Simulation summary

crystal	symmetry	functional	V/N [Å^3/atom]
AuPd5Sn6	P-3m1	GGA-PBEsol	20.1